First-principles data

compound; space group; case; theory; remark; result
AgCuCdSiTe4; #82; p-type transport; r2SCAN with spin–orbit coupling; The undoped crystal's own electrons and holes change the coefficient by 10 μV/K or more up to 10¹⁸ per cm³ at 600 K and up to 10¹⁹ at 900 K, and the second set's often at heavier doping and lower temperature too. Those values, of which some even have their sign reversed, hang on the gap, and on giving electrons and holes the same relaxation time. r2SCAN usually makes a gap too narrow. HSE06 gives these bands a gap of 0.96 eV; "S (900 K, doping 1e+18 cm⁻³) -45 μV K⁻¹; S (900 K, doping 1e+19 cm⁻³) 371 μV K⁻¹; S (900 K, doping 1e+20 cm⁻³) 238 μV K⁻¹; S (900 K, doping 1e+21 cm⁻³) 108 μV K⁻¹"
Ba4Nb2O9; #176; conduction electrons; r2SCAN with spin–orbit coupling; -; "S (900 K, doping 1e+18 cm⁻³) -742 μV K⁻¹; S (900 K, doping 1e+19 cm⁻³) -543 μV K⁻¹; S (900 K, doping 1e+20 cm⁻³) -346 μV K⁻¹; S (900 K, doping 1e+21 cm⁻³) -155 μV K⁻¹"
GaAlN2; #122; conduction electrons; r2SCAN with spin–orbit coupling; -; "S (900 K, doping 1e+18 cm⁻³) -470 μV K⁻¹; S (900 K, doping 1e+19 cm⁻³) -276 μV K⁻¹; S (900 K, doping 1e+20 cm⁻³) -120 μV K⁻¹"
Sn3SeS3; #11; p-type transport; r2SCAN with spin–orbit coupling; The undoped crystal's own electrons and holes change the coefficient by 10 μV/K or more up to 10¹⁹ per cm³ at 300 K, up to 10²⁰ at 600 K and up to 10²⁰ at 900 K, and the second set's often at heavier doping and lower temperature too. Those values, of which some even have their sign reversed, hang on the overlap, and on giving electrons and holes the same relaxation time. r2SCAN can close a real gap. HSE06 gives these bands a gap of 0.20 eV; "S (900 K, doping 1e+18 cm⁻³) -10 μV K⁻¹; S (900 K, doping 1e+19 cm⁻³) -3 μV K⁻¹; S (900 K, doping 1e+20 cm⁻³) 51 μV K⁻¹; S (900 K, doping 1e+21 cm⁻³) 38 μV K⁻¹"
Na4MgSi2Se6; #5; conduction electrons; HSE06 with spin–orbit coupling; -; "S (900 K, doping 1e+18 cm⁻³) -709 μV K⁻¹; S (900 K, doping 1e+19 cm⁻³) -510 μV K⁻¹; S (900 K, doping 1e+20 cm⁻³) -314 μV K⁻¹; S (900 K, doping 1e+21 cm⁻³) -127 μV K⁻¹"
SnTe; #160; p-type transport; r2SCAN with spin–orbit coupling; The undoped crystal's own electrons and holes change the coefficient by 10 μV/K or more up to 10¹⁸ per cm³ at 300 K, up to 10¹⁹ at 600 K and up to 10²⁰ at 900 K, and the second set's often at heavier doping and lower temperature too. Those values hang on the gap, and on giving electrons and holes the same relaxation time. r2SCAN usually makes a gap too narrow. HSE06 gives these bands a gap of 0.23 eV; "S (900 K, doping 1e+19 cm⁻³) 126 μV K⁻¹; S (900 K, doping 1e+20 cm⁻³) 206 μV K⁻¹; S (900 K, doping 1e+21 cm⁻³) 97 μV K⁻¹"
YScO3; #185; p-type transport; r2SCAN with spin–orbit coupling; -; "S (900 K, doping 1e+18 cm⁻³) 817 μV K⁻¹; S (900 K, doping 1e+19 cm⁻³) 619 μV K⁻¹; S (900 K, doping 1e+20 cm⁻³) 421 μV K⁻¹; S (900 K, doping 1e+21 cm⁻³) 227 μV K⁻¹"
YBiV2O8; #119; p-type transport; HSE06 with spin–orbit coupling; -; "S (900 K, doping 1e+18 cm⁻³) 727 μV K⁻¹; S (900 K, doping 1e+19 cm⁻³) 529 μV K⁻¹; S (900 K, doping 1e+20 cm⁻³) 332 μV K⁻¹; S (900 K, doping 1e+21 cm⁻³) 146 μV K⁻¹"
AgZnAsS3; Cc; electrons; r2SCAN with spin–orbit coupling; -; "S (900 K, doping 1e+18 cm⁻³) -746 μV K⁻¹; S (900 K, doping 1e+19 cm⁻³) -548 μV K⁻¹; S (900 K, doping 1e+20 cm⁻³) -352 μV K⁻¹; S (900 K, doping 1e+21 cm⁻³) -168 μV K⁻¹"
Mg3ZnO4; #166; conduction electrons; r2SCAN with spin–orbit coupling; -; "S (900 K, doping 1e+18 cm⁻³) -512 μV K⁻¹; S (900 K, doping 1e+19 cm⁻³) -316 μV K⁻¹; S (900 K, doping 1e+20 cm⁻³) -139 μV K⁻¹"
Ba3Sc2TeO9; #186; p-type transport; r2SCAN with spin–orbit coupling; -; "S (900 K, doping 1e+18 cm⁻³) 830 μV K⁻¹; S (900 K, doping 1e+19 cm⁻³) 632 μV K⁻¹; S (900 K, doping 1e+20 cm⁻³) 435 μV K⁻¹; S (900 K, doping 1e+21 cm⁻³) 244 μV K⁻¹"
TaO2; #88; p-type transport; r2SCAN with spin–orbit coupling; The undoped crystal's own electrons and holes change the coefficient by 10 μV/K or more up to 10¹⁸ per cm³ at 300 K, up to 10²⁰ at 600 K and up to 10²⁰ at 900 K, and the second set's often at heavier doping and lower temperature too. Those values, of which some even have their sign reversed, hang on the gap, and on giving electrons and holes the same relaxation time. r2SCAN usually makes a gap too narrow. HSE06 gives these bands a gap of 1.07 eV; "S (900 K, doping 1e+18 cm⁻³) -240 μV K⁻¹; S (900 K, doping 1e+19 cm⁻³) -224 μV K⁻¹; S (900 K, doping 1e+20 cm⁻³) 13 μV K⁻¹; S (900 K, doping 1e+21 cm⁻³) 213 μV K⁻¹"
LaCuOS; #129; p-type transport; HSE06 with spin–orbit coupling; -; "S (900 K, doping 1e+18 cm⁻³) 729 μV K⁻¹; S (900 K, doping 1e+19 cm⁻³) 530 μV K⁻¹; S (900 K, doping 1e+20 cm⁻³) 334 μV K⁻¹; S (900 K, doping 1e+21 cm⁻³) 149 μV K⁻¹"
monazite-type BiPO4; P21/c; electrons; r2SCAN with spin–orbit coupling; -; "S (900 K, doping 1e+18 cm⁻³) -743 μV K⁻¹; S (900 K, doping 1e+19 cm⁻³) -545 μV K⁻¹; S (900 K, doping 1e+20 cm⁻³) -348 μV K⁻¹; S (900 K, doping 1e+21 cm⁻³) -160 μV K⁻¹"
rock-salt SrO; #225; conduction electrons; r2SCAN with spin–orbit coupling; -; "S (900 K, doping 1e+18 cm⁻³) -660 μV K⁻¹; S (900 K, doping 1e+19 cm⁻³) -462 μV K⁻¹; S (900 K, doping 1e+20 cm⁻³) -267 μV K⁻¹; S (900 K, doping 1e+21 cm⁻³) -102 μV K⁻¹"
cubic perovskite CsCdF3; #221; p-type transport; r2SCAN with spin–orbit coupling; -; "S (900 K, doping 1e+18 cm⁻³) 788 μV K⁻¹; S (900 K, doping 1e+19 cm⁻³) 590 μV K⁻¹; S (900 K, doping 1e+20 cm⁻³) 391 μV K⁻¹; S (900 K, doping 1e+21 cm⁻³) 193 μV K⁻¹"
BaYAgSe3; #63; conduction electrons; r2SCAN with spin–orbit coupling; -; "S (900 K, doping 1e+18 cm⁻³) -606 μV K⁻¹; S (900 K, doping 1e+19 cm⁻³) -409 μV K⁻¹; S (900 K, doping 1e+20 cm⁻³) -219 μV K⁻¹; S (900 K, doping 1e+21 cm⁻³) -73 μV K⁻¹"
Cd4ZnSe5; #160; conduction electrons; r2SCAN with spin–orbit coupling; -; "S (900 K, doping 1e+18 cm⁻³) -356 μV K⁻¹; S (900 K, doping 1e+19 cm⁻³) -175 μV K⁻¹; S (900 K, doping 1e+20 cm⁻³) -58 μV K⁻¹"
ilmenite AgBiO3; -; p-type transport; r2SCAN with spin–orbit coupling; The undoped crystal's own electrons and holes change the coefficient by 10 μV/K or more up to 10²¹ per cm³ at 300 K, up to 10²¹ at 600 K and up to 10²¹ at 900 K, and the second set's often at heavier doping and lower temperature too. Those values, of which some even have their sign reversed, hang on the overlap, and on giving electrons and holes the same relaxation time. r2SCAN can close a real gap. HSE06 gives these bands no gap; "S (900 K, doping 1e+18 cm⁻³) -52 μV K⁻¹; S (900 K, doping 1e+19 cm⁻³) -52 μV K⁻¹; S (900 K, doping 1e+20 cm⁻³) -51 μV K⁻¹; S (900 K, doping 1e+21 cm⁻³) -36 μV K⁻¹"
SrAg2O2; #141; p-type transport; r2SCAN with spin–orbit coupling; -; "S (900 K, doping 1e+18 cm⁻³) 769 μV K⁻¹; S (900 K, doping 1e+19 cm⁻³) 571 μV K⁻¹; S (900 K, doping 1e+20 cm⁻³) 374 μV K⁻¹; S (900 K, doping 1e+21 cm⁻³) 186 μV K⁻¹"
GaOF; #92; p-type transport; r2SCAN with spin–orbit coupling; -; "S (900 K, doping 1e+18 cm⁻³) 815 μV K⁻¹; S (900 K, doping 1e+19 cm⁻³) 616 μV K⁻¹; S (900 K, doping 1e+20 cm⁻³) 419 μV K⁻¹; S (900 K, doping 1e+21 cm⁻³) 226 μV K⁻¹"
y-Y2Si2O7; -; p-type transport; HSE06 with spin–orbit coupling; -; "S (900 K, doping 1e+18 cm⁻³) 806 μV K⁻¹; S (900 K, doping 1e+19 cm⁻³) 608 μV K⁻¹; S (900 K, doping 1e+20 cm⁻³) 410 μV K⁻¹; S (900 K, doping 1e+21 cm⁻³) 217 μV K⁻¹"
AgRhSe2; #166; conduction electrons; HSE06 with spin–orbit coupling; -; "S (900 K, doping 1e+18 cm⁻³) -439 μV K⁻¹; S (900 K, doping 1e+19 cm⁻³) -423 μV K⁻¹; S (900 K, doping 1e+20 cm⁻³) -240 μV K⁻¹; S (900 K, doping 1e+21 cm⁻³) -95 μV K⁻¹"
Hg4TeSeS2; #121; p-type transport; r2SCAN with spin–orbit coupling; The undoped crystal's own electrons and holes change the coefficient by 10 μV/K or more up to 10¹⁹ per cm³ at 300 K, up to 10²⁰ at 600 K and up to 10²⁰ at 900 K, and the second set's often at heavier doping and lower temperature too. Those values, of which some even have their sign reversed, hang on the gap, and on giving electrons and holes the same relaxation time. r2SCAN usually makes a gap too narrow; "S (900 K, doping 1e+18 cm⁻³) -36 μV K⁻¹; S (900 K, doping 1e+19 cm⁻³) -11 μV K⁻¹; S (900 K, doping 1e+20 cm⁻³) 169 μV K⁻¹; S (900 K, doping 1e+21 cm⁻³) 127 μV K⁻¹"
AuGeAs; #5; p-type transport; r2SCAN with spin–orbit coupling; The undoped crystal's own electrons and holes change the coefficient by 10 μV/K or more up to 10¹⁹ per cm³ at 600 K and up to 10²⁰ at 900 K, and the second set's often at heavier doping and lower temperature too. Those values hang on the gap, and on giving electrons and holes the same relaxation time. r2SCAN usually makes a gap too narrow. HSE06 gives these bands a gap of 0.46 eV; "S (900 K, doping 1e+18 cm⁻³) 22 μV K⁻¹; S (900 K, doping 1e+19 cm⁻³) 117 μV K⁻¹; S (900 K, doping 1e+20 cm⁻³) 236 μV K⁻¹; S (900 K, doping 1e+21 cm⁻³) 113 μV K⁻¹"
BiCuOTe; #129; p-type transport; HSE06 with spin–orbit coupling; -; "S (900 K, doping 1e+18 cm⁻³) -40 μV K⁻¹; S (900 K, doping 1e+19 cm⁻³) -10 μV K⁻¹; S (900 K, doping 1e+20 cm⁻³) 190 μV K⁻¹; S (900 K, doping 1e+21 cm⁻³) 128 μV K⁻¹"
Zn2Si2As3P; #5; p-type transport; HSE06 with spin–orbit coupling; -; "S (900 K, doping 1e+18 cm⁻³) 648 μV K⁻¹; S (900 K, doping 1e+19 cm⁻³) 452 μV K⁻¹; S (900 K, doping 1e+20 cm⁻³) 268 μV K⁻¹; S (900 K, doping 1e+21 cm⁻³) 123 μV K⁻¹"
ScGeF7; #11; p-type transport; HSE06 with spin–orbit coupling; The holes are so heavy that they may hop rather than move in bands, which the calculation assumes; "S (900 K, doping 1e+18 cm⁻³) 848 μV K⁻¹; S (900 K, doping 1e+19 cm⁻³) 650 μV K⁻¹; S (900 K, doping 1e+20 cm⁻³) 452 μV K⁻¹; S (900 K, doping 1e+21 cm⁻³) 255 μV K⁻¹"
BaSeF6; R-3m; holes; HSE06 with spin–orbit coupling; -; "S (900 K, doping 1e+18 cm⁻³) 798 μV K⁻¹; S (900 K, doping 1e+19 cm⁻³) 600 μV K⁻¹; S (900 K, doping 1e+20 cm⁻³) 402 μV K⁻¹; S (900 K, doping 1e+21 cm⁻³) 205 μV K⁻¹"
BaIn2O4; P21/m; electrons; HSE06 with spin–orbit coupling; -; "S (900 K, doping 1e+18 cm⁻³) -498 μV K⁻¹; S (900 K, doping 1e+19 cm⁻³) -302 μV K⁻¹; S (900 K, doping 1e+20 cm⁻³) -128 μV K⁻¹"
CdBeTe2; #122; p-type transport; HSE06 with spin–orbit coupling; -; "S (900 K, doping 1e+18 cm⁻³) 614 μV K⁻¹; S (900 K, doping 1e+19 cm⁻³) 416 μV K⁻¹; S (900 K, doping 1e+20 cm⁻³) 228 μV K⁻¹; S (900 K, doping 1e+21 cm⁻³) 87 μV K⁻¹"
Sr3Si2As4; #15; p-type transport; r2SCAN with spin–orbit coupling; The undoped crystal's own electrons and holes change the coefficient by 10 μV/K or more up to 10¹⁸ per cm³ at 900 K, and the second set's often at heavier doping and lower temperature too. Those values hang on the gap, and on giving electrons and holes the same relaxation time. r2SCAN usually makes a gap too narrow. HSE06 gives these bands a gap of 1.47 eV; "S (900 K, doping 1e+18 cm⁻³) 668 μV K⁻¹; S (900 K, doping 1e+19 cm⁻³) 520 μV K⁻¹; S (900 K, doping 1e+20 cm⁻³) 324 μV K⁻¹; S (900 K, doping 1e+21 cm⁻³) 139 μV K⁻¹"